Simulation summary

rhombohedral La₆Al₇ in R3̄m, (101̄1) face, 5.0 Å film; r²SCAN+rVV10; density of states within about 0.2 eV of the Fermi level 0.785 states/eV per atom